interstitial carbon near the 4H-SiC(11̄00)/SiO₂ interface, d = 2.4 Å into 4H-SiC (interface 1), q = +2: 1 C + 2 Si bonded, q = -2: 1 C + 3 Si bonded
functional: HSE
remark: one site in one model; the defect moves or rebonds away from this site; its depth differs with its charge; this method missed its lab check; includes rebonding
optical charge-transition level from charge 0 to -1, relative to the 4H-SiC VBM: 3.58 eV
energy gained by relaxing the defect in charge state -1 from the geometry of charge state 0: 1.08 eV
optical charge-transition level from charge -1 to 0, relative to the 4H-SiC VBM: 1.91 eV
energy gained by relaxing the defect in charge state 0 from the geometry of charge state -1: 0.59 eV
ΔQ (0/-1): 4.4 amu^½ Å

amorphous Ga2O3, Ga atom (bonded to 5 O at 1.89 to 2.16 Å), defect-free, quenched sample 5
functional: HSE06 on r²SCAN geometries
remark: such values missed their lab check; a learned potential made the glass
⁷¹Ga C_Q: 8.6 MHz

a parallel bilayer of MgCl2 on SnS2 sliding from AbC AbC to AbC BcA stacking, sites lettered from the bottom, anions in capitals, strained to a common lattice
functional: LDA
remark: not checked against measurements; the LDA lacks long-range dispersion
layer–layer binding energy Eb in the AbC AbC stacking: 7.47 meV/Å²

(101) surface of α-cristobalite SiO₂ with 4.9 Q³ silanols/nm², band of the Si-O stretch of OH bonded to Si (the higher in wavenumber of 2 such; one mode per cell) at the reacting site before the step Hf-O-H* + SiMe3(NMe2) → Hf-O-SiMe3* + HNMe2 (earlier: HfCl4 binds at O-H and loses Cl as HCl, then H2O replaces the grafted group's Cl with OH, releasing HCl (three times)), supercell cross-section 1.6 nm²
functional: rev-vdW-DF2
average bond length for the stretching mode: 1.630 Å

CHC(O)CCHCO(a) → CHC(O)CCHC(a) + O(a) on the Ir(100) facet
functional: rev-vdW-DF2
length of the breaking C-O bond in the transition state: 2.03 Å
magnitude of the imaginary frequency at the transition state in the rigid-slab approximation: 385 1/cm
Bader charge on the adsorbate in the transition state (net): -1.32 e
zero-point energy contribution to the forward activation barrier: -0.03 eV

inward diffusive transport of F at the mixed Co–Si termination of CoSi₂(110), 9.9 F/nm² adlayer (8/cell), weakest-bound atom, subsurface ≤ 2.15 Å deep → 2.15–4.3 Å deep, most stable site of each range, rest on the surface
functional: BEEF-vdW on rescaled rev-vdW-DF2 geometries
remark: not checked against measurements; the shallow and deep sites lie at nearly one depth; the layer reconstructs the surface, and other reconstructions may be lower
overall activation energy (no ZPE): 0.56 eV

the reactant complex of the gas-phase oxidative addition Rh(hfac)(CO) + N2H4 → Rh(hfac)(NH2)2(CO), singlet; hfac: hexafluoroacetylacetonate
functional: r²SCAN-D4//ωB97X-D3(BJ)
remark: not checked against measurements
ΔH(298 K) relative to separated reactants: -201.3 kJ/mol

Hf(CH3O)(MeCp) adsorbed on Hf/N-terminated HfN(100)
functional: rev-vdW-DF2
net atoms-in-molecules (AIM) charge of the adsorbate: -0.19 e
work function change upon adsorption at one adsorbate per 1.03 nm²: -0.06 eV
highest-frequency harmonic mode of the adsorbate: 3144 1/cm

monoclinic hafnium oxide, nearest-neighbor N_O–Ti_Hf pair, charge 0, spin 1/2, on the O site with 3 Hf at a mean 2.08 Å, about C1 symmetry, nucleus: Hf with 6 O at 2.04 to 2.24 Å and 1 N at 2.16 Å, 2.16 Å from the atom with the most spin
functional: r²SCAN on HSE06 geometries
remark: hardly checked against measurements for such a metal; this charge is never the stable one; the isotropic part lacks core polarization
¹⁷⁷Hf isotropic hyperfine parameter a_iso: -21.1 MHz
¹⁷⁷Hf anisotropic hyperfine parameter b (A∥ = a + 2b): 1.20 MHz

clean (110)-oriented In₀.₅Ga₀.₅As surface, C atom (bonded to H and 2 C; one of 3 alike) of intact adsorbed pyridine, coverage = 0.69/nm2
functional: r²SCAN ΔSCF on r²SCAN+rVV10 geometries
remark: not checked against measurements; the alloy is an ordered stand-in; less sure, as electrons probably drifted into a level that the hole pulls down
core-level C 1s binding-energy shift relative to C bonded to H and 2 C in gaseous pyridine, a mean over 3 such atoms: -0.50 eV
final-state (screening) part of the C 1s shift (relative to C bonded to H and 2 C in gaseous pyridine, a mean over 3 such atoms): -1.85 eV

cubic indium oxide, Nᵢ, charge +2, spin 1/2, about C1 symmetry, nucleus: O with 1 N at 1.34 Å and 2 In at 2.21 to 2.27 Å, 1.34 Å from the atom with the most spin
functional: r²SCAN on HSE06 geometries
¹⁷O quadrupolar coupling constant CQ: -10.8 MHz
integrated spin magnetization in the atom's Voronoi volume: 0.141 electrons

a-SiO₂ on a-InGaZnO₄ (model 2), In atom (bonded to 5 O at 2.05 to 2.21 Å; 5.7 Å from the defect's centre; 3.4 Å into the amorphous InGaZnO4 from the interface) at an O vacancy with added H (charge +3; 0.6 Å into the amorphous InGaZnO4 from the interface) in a stack
functional: HSE06 ΔSCF
remark: atoms' shifts narrowly missed their lab check; one small model of the interface; includes a wider rearrangement of the stack; atoms move off their sites; the passivant doesn't stay bonded at the defect
In 3d BE shift (reference: mean peak position inside the amorphous InGaZnO₄, defect absent): 0.81 eV

Ge(100)-(2×1), with one H on each dimer atom, after replacing 3.1 H per nm² by Cl, 1.28 nm² cell
functional: rev-vdW-DF2//r²SCAN+rVV10
remark: r2SCAN+rVV10 missed its lab check on level shifts
E_vac(modified) − E_vac(unmodified), each relative to the potential deep in the slab: 0.99 eV

amorphous Al2SiO5, reaction Si-O + H2 → Si-H + H-O of one molecule with one Si-O bond, at one 1.57 Å bond picked for a low transition state, with the attacked Si bonded to 4 O, and the leaving O to 1 Si and 1 Al at an angle of 147° to the bond
functional: PBE0-D3(BJ) on r²SCAN+rVV10 geometries
remark: not checked against measurements; a learned potential made the glass; the search is unsure in glasses with a metal
E(pre-reaction complex) − E(empty glass) − E(free molecule): 0.05 eV

amorphous InGaZnO4 with 6.9 OH per nm², reaction O-SiCl3* + H2O → O-SiCl2(OH)* + HCl (co-reactant's ligand exchange; following O-H* + SiCl4 → O-SiCl3* + HCl; the grafted Si is bonded to one O of the surface), 1.16 nm² cell
functional: transition-state theory on rev-vdW-DF2//r²SCAN+rVV10
remark: r2SCAN+rVV10 missed its lab check on barriers; a lower path may exist; one patch of a glass that a learned potential made
log10 of the reaction rate per free site in s⁻¹ from the gas at 1 Torr and 100 °C: -6.3
log10 of the reaction rate per free site in s⁻¹ from the gas at 1 Torr and 200 °C: -4.8
log10 of the reaction rate per free site in s⁻¹ from the gas at 1 Torr and 300 °C: -3.8
log10 of the reaction rate per free site in s⁻¹ from the gas at 1 Torr and 400 °C: -3.1
log10 k_ads→TS (k in s⁻¹) at 100 °C: -4.3
log10 k_ads→TS (k in s⁻¹) at 200 °C: -0.8

(0001) twin boundary in WC-type TaN, extension normal to the interface at 0 K, in-plane cell vectors frozen, 16-site bicrystal, minimum width 2.9 Å, interfaces 11 Å apart, 520 eV kinetic energy cutoff, strain relative to the solute-free bicrystal length, tensile stress positive
functional: r²SCAN
normal stress σ at a strain of 18%: 83.6 GPa
normal stress σ at a strain of 18.75%: 82.9 GPa
normal stress σ at a strain of 19.5%: 82.1 GPa

subsurface interstitial N under the Si-terminated C49-TiSi₂(021) surface, axes a < c < b, 1.2 N atoms/nm², most stable site 2.37 to 4.73 Å deep
functional: rev-vdW-DF2
remark: the real surface would probably be partly covered by its own adatoms
maximum displacement of the host atoms: 0.39 Å
elastic strain energy stored in the host lattice: 0.79 eV

monolayer PtSSe on monolayer HfS₂, Se-Pt-S from the bottom, in AbC AbC stacking, sites labeled bottom to top, uppercase for anions and lowercase for cations, strained to the same lattice parameter
functional: optB86b-vdW
remark: not checked against measurements
potential step (top vacuum minus bottom vacuum): -713.7 mV
interlayer shear mode of rigid layers: 17.1 1/cm
rigid-layer compressional mode frequency: 28.7 1/cm

amorphous indium-gallium oxide (1:5 In:Ga), O atom (bonded to 1 In and 2 Ga; 3.50 Å from the defect) at an O vacancy (charge +2; the missing O was bonded to 1 In and 2 Ga; nearest metals Ga at 2.4 Å, Ga at 2.6 Å, In at 2.6 Å, In at 3.0 Å and Ga at 3.1 Å)
functional: LAK on r²SCAN geometries
remark: such values missed their lab check; a learned potential made the glass; includes a lasting rearrangement of the glass
nuclear quadrupole coupling constant C_Q of ¹⁷O: 5.24 MHz

aqueous-phase scission of the gallium–nitrogen bond in GaCl₂(H₂O)-NH₂ (a molecular model for GaN) by H₃PO₄, 3 additional explicit water molecules, 1 M etchant, pathway in which the metal first binds the incoming group
functional: ωB97M-V/SMD//B3LYP-D4
remark: this method missed its lab check; includes the metal's uptake of water; the metal may hold too few waters
G(reactant complex) − G(separated reactants) at 25 °C: 4.9 kJ/mol
ΔG(separated reactants → intermediate) at 25 °C, with the bond still intact and a new ligand other than water on the metal: -11.6 kJ/mol
relative free energy of TS2 at 25 °C (Ga-N cleavage, separated reactants taken as zero): 39.0 kJ/mol

Mg:ZrO₂, monoclinic P21/c, with Mg on 3.12% of cation sites, compensating V_O on 1.56% and uncompensated V_O on 1.56% of O sites, unstressed, disorder represented by a single Zr₃₁MgO₆₂ quasirandom cell
functional: r²SCAN
remark: not checked against measurements
mean static relative permittivity at constant strain: 19.6
ε∞ (mean): 4.94
lowest principal clamped static permittivity ε^S: 16.5
intermediate principal component of the static permittivity tensor (clamped): 20.5
highest principal static relative permittivity at constant strain: 21.8

Al₃Cu₂ [P3̄m1], freestanding 1.43-nm-thick (112̄0)-oriented thin film, at 300 K, for charge transport in the [0001] direction in a slab of 7 atomic planes
functional: r²SCAN
remark: not checked against measurements
ballistic conductance per width G/W at -0.2 eV relative to the Fermi level: 9.70 G₀/nm
ballistic conductance per width G/W at -0.1 eV relative to the Fermi level: 9.55 G₀/nm
ballistic conductance per width G/W at +0.1 eV relative to the Fermi level: 8.04 G₀/nm
ballistic conductance per width G/W at +0.2 eV relative to the Fermi level: 7.62 G₀/nm

Ir_n (n = 4) on a fluorinated α-Al₂O₃(0001) slab with 15.3 bridging F per nm², most stable horizontal arrangement
functional: r²SCAN+rVV10
shortest intracluster Ir–Ir distance: 2.31 Å
distance to the nearest surface F atom: 3.31 Å
sum of the Bader charges of the cluster atoms: 0.08 e
cluster net spin magnetic moment from Hirshfeld analysis: 8.0 Bohr magnetons
cluster–substrate binding energy excluding the relaxation of the detached cluster (positive = bound): 0.51 eV

amorphous Ta₇₅Si₂₅ with one Ta atom replaced by P, mean across local environments, one per site
functional: RPBE on r²SCAN geometries
remark: not checked against measurements; a learned potential made the glass; only 2 sites gave a value; sites were chosen for an easy hop of the host's atom
attractive interaction energy with a neighbouring Ta vacancy (negative if repulsive): -0.08 eV
Em into a neighbouring V_Ta: 0.84 eV
ΔQ relative to Ta self-diffusion (ΔEm − Eb, vacancy mechanism, Eb > 0 for attraction): 0.49 eV